[r²SCAN] La4CuZn (space group P4/mmm): magnetic moment = 0.3 μB per atom